| Crystal | Symmetry | Method | Remark | Magnetization M [μB per atom] |
|---|---|---|---|---|
| Al7InLa7MgO24 | P1, no. 1 | r²SCAN | the magnetic order is undecided | 0.02 |